Simulation summary

Ir₅MoSc₂B₂ (space group P4/mbm) by DFT (r2SCAN) -> Ir–B nearest-neighbor distance 2.20 Å, Sc–B nearest-neighbor distance 2.69 Å, Mo–Ir nearest-neighbor distance 2.70 Å
KY(SeO3)2 (space group Pnma) by DFT (r2SCAN) -> Se–O nearest-neighbor distance 1.69 Å, Y–O nearest-neighbor distance 2.23 Å, K–O nearest-neighbor distance 2.81 Å
ScFeC (space group C2/m) by DFT (r2SCAN) -> Fe–C nearest-neighbor distance 1.91 Å, Sc–C nearest-neighbor distance 2.41 Å
Ni₂Ca₂P (space group C2/c) by DFT (r2SCAN) -> Ni–P nearest-neighbor distance 2.28 Å, Ca–Ni nearest-neighbor distance 2.85 Å
C₃H₃KN₁₀O₂ (space group P1̄) by r2SCAN+rVV10 -> O–H nearest-neighbor distance 0.98 Å, N–H nearest-neighbor distance 1.02 Å, dNN(N–N) 1.13 Å, O–N nearest-neighbor distance 1.29 Å, C–N nearest-neighbor distance 1.33 Å, K–O nearest-neighbor distance 2.80 Å
SnAl₃Ga₂Ca₅ (space group P6̄m2) by DFT (r2SCAN) -> Ga–Al nearest-neighbor distance 2.66 Å, Ca–Ga nearest-neighbor distance 3.02 Å, Ca–Sn nearest-neighbor distance 3.18 Å
ZnNi₄Sc (space group F4̄3m) by DFT (r2SCAN) -> dNN(Ni–Ni) 2.35 Å, Ni–Zn nearest-neighbor distance 2.77 Å, Sc–Ni nearest-neighbor distance 2.78 Å
Zr₅Si₂Te₂ (space group Cmce) by DFT (r2SCAN) -> dNN(Si–Si) 2.50 Å, Zr–Si nearest-neighbor distance 2.74 Å, Zr–Te nearest-neighbor distance 2.94 Å
CoCeTlS₃ (space group P2₁/m) by r2SCAN+rVV10 -> Co–S nearest-neighbor distance 2.28 Å, Ce–S nearest-neighbor distance 2.74 Å, Tl–S nearest-neighbor distance 3.15 Å
CrCsP₂SeS₆ (space group C2) by r2SCAN+rVV10 -> P–S nearest-neighbor distance 2.02 Å, P–Se nearest-neighbor distance 2.29 Å, Cr–S nearest-neighbor distance 2.42 Å, Cs–S nearest-neighbor distance 3.57 Å
CaAu2Zn3 (space group C2/m) by DFT (r2SCAN) -> Au–Zn nearest-neighbor distance 2.54 Å, Ca–Au nearest-neighbor distance 3.18 Å
Ga₂ZnNi₄Y (space group R3̄m) by DFT (r2SCAN) -> Ni–Zn nearest-neighbor distance 2.31 Å, Ni–Ga nearest-neighbor distance 2.37 Å, Y–Ni nearest-neighbor distance 2.91 Å
GaPbF₅ (space group C2/c) by DFT (r2SCAN) -> Ga–F nearest-neighbor distance 1.84 Å, Pb–F nearest-neighbor distance 2.40 Å
ThFeI (space group P3̄m1) by r2SCAN+rVV10 -> dNN(Fe–Fe) 2.41 Å, Fe–Th nearest-neighbor distance 2.93 Å, Th–I nearest-neighbor distance 3.32 Å
C₁₅H₁₆O₅ (space group P1̄) by r2SCAN+rVV10 -> C–H nearest-neighbor distance 1.08 Å, C–O nearest-neighbor distance 1.20 Å, dNN(C–C) 1.38 Å
TaWMo4 (space group Cmmm) by DFT (r2SCAN) -> dNN(Mo–Mo) 2.73 Å, Ta–Mo nearest-neighbor distance 2.76 Å, W–Mo nearest-neighbor distance 2.76 Å